Computed values

clean, symmetrically dimerized (2×1) diamond(100) surface, C atom (in CH3; bonded to 3 H, and to C of the surface) of reacted AlMe2Cl (split into CH2AlCl (on C), CH3 (on C) and H (on C)), adsorption density 0.99 nm⁻² by r2SCAN+rVV10 (remark: other products may be lower) → shortest C–H bond length 1.09 angstrom, distance from C to its farthest bonded H neighbor 1.10 angstrom, C–C(surface) bond distance 1.52 angstrom, height above the topmost non-hydrogen atom of the adsorbate-free surface 1.5 angstrom
bare Ta(110), C atom (in CH3; bonded to 3 H, and to 3 Ta of the surface) of reacted Pt(MeCp)Me3 (split into C8H13Pt (on Ta) and CH3 (on Ta)), coverage 0.81 per nm² by r2SCAN+rVV10 (remark: other products may be lower) → shortest C–H bond length 1.11 angstrom, distance from C to its farthest bonded H neighbor 1.12 angstrom, minimum C–Ta bond distance to the substrate 2.34 angstrom, longest C–Ta(surf) bond length 2.49 angstrom, height above the topmost non-hydrogen atom of the adsorbate-free surface 1.8 angstrom
hydroxylated wurtzite ZnO(0001) surface with 5.6 OH per nm² in bridge sites, C atom (in C5H13InNO; bonded to 3 H and N; one of 2 alike) of the adsorbed product of the step O-InMe(dmp)* + H2O → O-In(OH)(dmp)* + CH4 (earlier: InMe2(dmp) binds at O-H and loses Me as CH4; dmp = 3-dimethylaminopropyl), adsorption density 0.92 nm⁻² by r2SCAN+rVV10 (remark: the slab has an unscreened polarization field; the product may have lower forms) → shortest C–H bond length 1.09 angstrom, distance from C to its farthest bonded H neighbor 1.10 angstrom, C–N bond length 1.46 angstrom, height above the topmost non-hydrogen atom of the adsorbate-free surface 2.3 angstrom
bare InP(110), C atom (in C2H6In; bonded to 3 H and In; C-In 2.23 Å) of reacted InMe3 (split into C2H6In (on In and P) and CH3 (on P)), coverage 0.68 per nm² by r2SCAN+rVV10 (remark: other products may be lower) → shortest C–H bond length 1.09 angstrom, distance from C to its farthest bonded H neighbor 1.10 angstrom, height above the topmost non-hydrogen atom of the adsorbate-free surface 1.7 angstrom